DFT results

Q: What does ωB97M-V//ωB97X-D3(BJ) give for the gas-phase dissociation OCH2CF3⁺ (rearranged) → CF3 + HCHO⁺ (parent molecule: 2,2,2-trifluoroethoxyl radical) (remark: not checked against measurements)?
A: The energy of dissociation at 0 K is 3.86 eV.